crystal & space group & case & functional & remark & result \\
\hline
amorphous TiO2 & - & Ge on Ti's site, mean over sites & HSE06 & this method failed its lab check; a learned potential made the glass; the carrier often lies away from the defect & (1-/2-) CTL below the CBM 0.49 eV \\
orthorhombic MnGeO$_{4}$ & Cmmm & - & r2SCAN with spin–orbit coupling & - & MAE per unit volume 0.024 MJ/m³; E$_{MCA}$ 0.0084 meV per magnetic atom \\
triclinic C$_{17}$H$_{16}$N$_{2}$S & P$\bar{1}$ & - & r2SCAN+rVV10 shifted to the HSE06 gap & - & refractive index at 589 nm at 46° to the c axis 1.62; n(589 nm) at 38° from the a axis 1.96; index of refraction at 43° to the b-axis for a wavelength of 589 nm 5.92 \\
6H-Ba$_{3}$SrTa$_{2}$O$_{9}$ & - & - & r2SCAN & - & effective mass of the electron polaron 6.9 mₑ \\
Ni$_{9}$P$_{8}$Ta$_{6}$Zr$_{77}$ amorphous alloy & - & - & r2SCAN & a learned potential made the glass & modulus of elasticity 73.533 GPa \\
Cu$_{36}$P$_{19}$Zr$_{45}$ amorphous alloy & - & - & r2SCAN & a learned potential made the glass; the density missed its lab check & modulus of elasticity 93.433 GPa; mean coordination by solid-angle shells 11.477; mean bond length by solid-angle shells 2.868 Å \\
orthorhombic FePd$_{3}$Pt$_{2}$ & Cmmm & - & r2SCAN with spin–orbit coupling & - & MAE per unit volume 0.53 MJ/m³; E$_{MCA}$ 0.29 meV per magnetic atom; anisotropy field B$_{a}$ 2.0 T; magnetic hardness parameter κ 1.22; upper bound on (BH)_max 88 kJ/m³ \\
monoclinic BaV$_{2}$TeO$_{8}$ & P2$_{1}$/c & vanadium-on-Te antisite & r2SCAN with HSE06 band edges & - & (1+/0) CTL above the VBM 1.75 eV; (1+/0) CTL below the CBM 2.13 eV; (0/1-) CTL above the VBM 2.47 eV; (0/1-) CTL below the CBM 1.41 eV \\
Sr3Ni4Ir2 & C2/m & 193Ir Mössbauer spectrum & r2SCAN & - & iridium quadrupole splitting Δ 1.88 mm/s; EFG tensor eigenvalue V$_{zz}$ for Ir 12.2 ×10²¹ V/m²; electric field gradient asymmetry η at the iridium nucleus 0.09 \\
Ba8SbP4 & F-43m & - & r2SCAN+rVV10 & - & formation energy relative to the convex hull 133 meV atom⁻¹; cohesive energy of the solid 3.79 eV/atom; formation energy E$_{f}$ calculated with spin–orbit coupling (SOC) -1.112 eV/atom \\
orthorhombic VPdPt & Cmcm & - & r2SCAN & - & electric field gradient asymmetry η at the vanadium nucleus 0.09 \\
ferroelectric orthorhombic HfO$_{2}$ & - & Ru interstitial defect (Ru$_{i}$) & r2SCAN with HSE06 band edges & further charges may be stable & unpaired-spin count for q = +1 1 \\